First-principles data

With r2SCAN, we obtain for rhombohedral (R3m) InGaZnO4 in which 6.25% of the Zn is replaced by Ti ([Ti] = 7.7×10²⁰ cm⁻³) (crystal with Ga and Zn in separate layers, periodic array of neutral dopants, at the undoped r2SCAN lattice, no spin-orbit coupling) (remark: not checked against measurements) a mean energy of the lowest Ti d level in the conduction band (above the valence band edge) of 3.50 eV, a bottom of the lowest Ti d level in the conduction band (above the valence band edge) of 3.41 eV, a top of the lowest Ti d level in the conduction band (above the valence band edge) of 3.54 eV, a filling of the lowest Ti d level in the conduction band of 0.0 % and a share on Ti of the lowest Ti d level in the conduction band of 69 %.
Calculations on SnO2 (P42/mnm) doped on the Sn site at an atomic ratio Ti/(Ti + Sn) = 3.12% (8.6×10²⁰ cm⁻³) (periodic array of neutral dopants, at the undoped r2SCAN lattice, no spin-orbit coupling) with TASK on r²SCAN geometries (remark: not checked against measurements) yield a mean energy of the lowest Ti d level in the conduction band (above the valence band edge) of 3.41 eV, a bottom of the lowest Ti d level in the conduction band (above the valence band edge) of 3.38 eV, a top of the lowest Ti d level in the conduction band (above the valence band edge) of 3.42 eV, a filling of the lowest Ti d level in the conduction band of 0.0 % and a share on Ti of the lowest Ti d level in the conduction band of 82 %.